{"formula": "Ba2InTe4", "sg": "P-1", "xc": "r2SCAN+rVV10", "mean Bader effective charge QB of Ba [e]": 1.42, "mean Bader effective charge QB of In [e]": 0.81, "mean Bader effective charge QB of Te [e]": -0.91}
{"formula": "Ba₃NbF₁₀ (barium niobium fluoride)", "sg": "Cmcm", "xc": "r2SCAN meta-GGA", "mean Bader effective charge QB of Ba [e]": 1.74, "mean Bader effective charge QB of Nb [e]": 2.71, "mean Bader effective charge QB of F [e]": -0.79}
{"formula": "Y2CoRh", "sg": "Amm2", "xc": "r2SCAN meta-GGA", "mean Bader effective charge QB of Y [e]": 1.54, "mean Bader effective charge QB of Co [e]": -1.23, "mean Bader effective charge QB of Rh [e]": -1.85}
{"formula": "PdPtTe₃ (palladium platinum telluride)", "sg": "R3̄m", "xc": "r2SCAN+rVV10", "mean Bader effective charge QB of Pd [e]": -0.17, "mean Bader effective charge QB of Pt [e]": -0.46, "mean Bader effective charge QB of Te [e]": 0.21}
{"formula": "LaAg(SeO4)2", "sg": "P-3m1", "xc": "r2SCAN meta-GGA", "mean Bader effective charge QB of Ag [e]": 0.76, "mean Bader effective charge QB of La [e]": 2.33, "mean Bader effective charge QB of Se [e]": 3.02, "mean Bader effective charge QB of O [e]": -1.14}
{"formula": "Mg₃ZnO₄ (magnesium zinc oxide)", "sg": "Cmmm", "xc": "r2SCAN meta-GGA", "mean Bader effective charge QB of Mg [e]": 1.75, "mean Bader effective charge QB of Zn [e]": 1.31, "mean Bader effective charge QB of O [e]": -1.64}
{"formula": "PaTeClO₆", "sg": "Imma", "xc": "r2SCAN meta-GGA", "mean Bader effective charge QB of Pa [e]": 3.06, "mean Bader effective charge QB of Te [e]": 3.53, "mean Bader effective charge QB of Cl [e]": 0.23, "mean Bader effective charge QB of O [e]": -1.14}
{"formula": "CsHBr2", "sg": "I4/mcm", "xc": "r2SCAN+rVV10", "mean Bader effective charge QB of Cs [e]": 0.85, "mean Bader effective charge QB of H [e]": 0.29, "mean Bader effective charge QB of Br [e]": -0.57}
{"formula": "NaSc(BH₄)₄", "sg": "Cmcm", "xc": "r2SCAN meta-GGA", "mean Bader effective charge QB of Na [e]": 0.91, "mean Bader effective charge QB of Sc [e]": 1.95, "mean Bader effective charge QB of B [e]": 1.75, "mean Bader effective charge QB of H [e]": -0.62}
{"formula": "KCoNpS₃ (potassium cobalt neptunium sulfide)", "sg": "P2₁/m", "xc": "r2SCAN meta-GGA", "mean Bader effective charge QB of K [e]": 0.84, "mean Bader effective charge QB of Co [e]": 0.66, "mean Bader effective charge QB of Np [e]": 1.96, "mean Bader effective charge QB of S [e]": -1.15}
{"formula": "FeCo₂Al₄ intermetallic", "sg": "I4/mmm", "xc": "r2SCAN meta-GGA", "mean Bader effective charge QB of Fe [e]": -2.45, "mean Bader effective charge QB of Co [e]": -2.20, "mean Bader effective charge QB of Al [e]": 1.71}
{"formula": "MgAuZn₂ intermetallic", "sg": "Pmmn", "xc": "r2SCAN meta-GGA", "mean Bader effective charge QB of Mg [e]": 1.61, "mean Bader effective charge QB of Au [e]": -1.48, "mean Bader effective charge QB of Zn [e]": -0.06}